{"formula": "AuAgCl6", "sg": "P312", "xc": "r2SCAN-L", "formation enthalpy [eV atom⁻¹]": -0.32}
{"formula": "Cs2Al2As2S", "sg": "C2/m", "xc": "LDA", "formation enthalpy [eV atom⁻¹]": -0.86}